Computed values

HSE06 gives triclinic GaSe2 (P1) an elastic Debye temperature θD of 180.7 K.